compound	space group	case	functional	remark	result
RbInH4	No. 119	-	MACE-MPA-0+D3(BJ) (machine-learned potential)	without LO-TO splitting	top optical phonon 1645 cm-1
PbH2GeO4	No. 122	-	HSE06@PBE	-	computed band gap 5.20 eV
HfVSSe3	No. 156	ε_[1-100] = +1%, uniaxial	PBE+D3(BJ)	-	volume 21.1 Å³/atom
AlBN2	No. 25	at p = 6 GPa	DFT (r2SCAN)	-	computed band gap 3.18 eV
AuN2	Fmmm	on the lattice of AuO2	DFT (LDA)	doubtful: it relaxed to a cell whose proportions differ from the given one's by over 8%	density of states within about 0.2 eV of the Fermi level 0.723 states/eV per atom; mean Fermi velocity 3.550 10⁵ m/s
VNbO4	No. 65	-	PET-OMat-S (machine-learned potential)	-	volume 11.6 Å³/atom
InAlTe3	Cm	-	PBE+D3(BJ)	-	lattice constant a 7.150 Å; lattice constant b 4.099 Å; lattice constant c 9.834 Å; density 6.045 g/cm³; mean distance to the nearest neighbour 2.768 Å; β of the conventional cell 90.22 °
RhNiCu	I4mm	+1% biaxial strain in the (001) plane	DFT (LDA)	-	net moment 0.27 μB/atom
In3GaN4	Pm	+3% uniaxial strain along [010]	DFT (r2SCAN)	-	longest distance from Ga to its first shell of neighbours 2.062 Å; mean transverse strain -0.896 %
orthorhombic CaVO3	Pnma	-	DFT (r2SCAN)	-	largest spin moment on one atom 0.940 μB
Hf3TaS3Se5	-	2D sheet, +0.5% in-plane biaxial strain	DFT (LDA)	-	work function 5.32 eV
Cs2CuScCl6	No. 164	-	DFT (PBEsol)	-	computed smallest direct gap 1.738 eV